Computed values

Calculations on orthorhombic CoFe4Pd6Pt7 (#25) with r²SCAN with spin-orbit coupling in second variation yield an orbital magnetic moment of the most magnetic atom (r2SCAN) of 0.061 μB.

With r²SCAN, we obtain for orthorhombic Ca3O5Ru (#19) a cell volume per atom of 13.6 Å³/atom.

With r²SCAN, we obtain for the (10-10) trigonal BaK5Nb6O18 surface (#164) a work function φ of 3.72 eV.

With r²SCAN+rVV10, we obtain for In2W2O5 (P21/c) a formation energy per atom of -1.75 eV atom⁻¹.

With r²SCAN, we obtain for monoclinic O4OsSc (#13) a K0 of 198 GPa.

Calculations on triclinic C5H4 (#1) with r²SCAN+rVV10 yield an energy relative to competing phases of 53 meV/atom.

Calculations on monoclinic MnMoO5P (#15) with r²SCAN yield an elastic shear modulus of 61 GPa and a Young's modulus of elasticity of 163 GPa.

With r²SCAN, we obtain for hexagonal BSc3 (#187) a crystal density of 3.17 g/cc, an energy relative to competing phases of 15 meV/atom, a cohesive energy Ec of 4.89 eV atom⁻¹ and an electronic DOS g(EF) of 0.62 per eV per atom.

With r²SCAN, we obtain for HfNbO4 (I41md) a cell volume per atom of 12.3 Å³/atom.

Calculations on orthorhombic F2Ru3Se5 (#29) with r²SCAN+rVV10 yield a max. atomic moment of 1.92 μB, a net magnetization of 0.02 T, an absolute value of the spin polarization at EF of 58 % and an energy advantage of parallel spin alignment over the best alternative arrangement of -23 meV per magnetic atom.

With r²SCAN+rVV10, we obtain for orthorhombic bromine(I) fluoride (BrF) (#19) a calculated Eg of 2.36 eV.

With r²SCAN, we obtain for the (10-11) rhombohedral Hf3O surface (#167) a work function φ of 3.23 eV.